cubic nickel [Fm-3m, no. 225], in tension along [100], other stresses relaxed by DFT-PBEsol (remark: past the first instability in PBEsol) => shortest Ni–Ni bond length at peak stress among bonds present in the unstrained crystal 2.29 Å, maximum Ni-Ni distance at maximum stress among pairs that are neighbors at zero strain 2.88 Å